Computed values

Compound & Symmetry & Method & E$_{form}$ [eV/atom] \\
\hline
BaCaPt₃O₈ & R3m, No. 160 & SevenNet-0 (machine-learned potential) & -1.3 \\